{"formula": "(101) surface of α-cristobalite SiO2 with 4.9 Q³ silanols/nm²", "case": "band of the rock of CH3 bonded to C (the higher in wavenumber of 2 such; one mode per cell) at the reacting site after the step O-H* + Hf(MeCp)2Me(OMe) → O-Hf(MeCp)Me(OMe)* + MeCpH, 1.6 nm² surface cell", "xc": "r2SCAN+rVV10", "remark": "such values missed their lab check in r2SCAN+rVV10; the product may have lower forms", "band position (harmonic approximation) [cm^-1]": 1046, "vibrational wavenumber in the harmonic approximation with hydrogen exchanged for deuterium [cm^-1]": 862}
{"formula": "polar orthorhombic HfO2", "sg": "Pca21, no. 29", "case": "N-on-O substitution, charge +3, at a 3-fold site of O, C1 symmetry, local vibrational mode: the 2nd highest of 2, an asymmetric O-N-Hf stretch", "xc": "HSE06 at r2SCAN's lattice", "remark": "its lab check passed, but had no case like this; may lie within the host's longitudinal optical band", "harmonic wavenumber ν̃ [cm^-1]": 908}
{"formula": "Si(100)-(2×1):H with one H bonded to each Si of every dimer", "case": "band of the O-C stretch of CH3 bonded to O (the lower in wavenumber of 2 such; one mode per cell) at the reacting site after the step Si-H* + Hf(OMe)4 → Si-Hf(OMe)3* + MeOH, 1.2 nm² surface cell", "xc": "PBEsol", "remark": "the product may have lower forms", "band position (harmonic approximation) [cm^-1]": 1178}
{"formula": "Mo(110) with no preadsorbed species", "case": "band of the symmetric Mo-F stretch of F bonded to three Mo (one mode per cell) at the reacting site before the step F* + SiF3* → SiF4 (earlier: SiF4 dissociates at its bond to F), 1.1 nm² surface cell", "xc": "r2SCAN+rVV10", "remark": "such values missed their lab check in r2SCAN+rVV10", "band position (harmonic approximation) [cm^-1]": 410}
{"formula": "a-InGaZnO4 surface at a coverage of 6.9 OH/nm²", "case": "band of the antisymmetric deformation of CH3 bonded to Si (6 modes per cell) at the reacting site after the step O-H* + SiMe3(NMe2) → O-SiMe3* + HNMe2, 1.2 nm² surface cell", "xc": "r2SCAN+rVV10", "remark": "such values missed their lab check in r2SCAN+rVV10; one small patch, and a learned potential made the glass; the product may have lower forms", "intensity-weighted band centre (harmonic) [cm^-1]": 1446, "vibrational wavenumber in the harmonic approximation with hydrogen exchanged for deuterium [cm^-1]": 1044}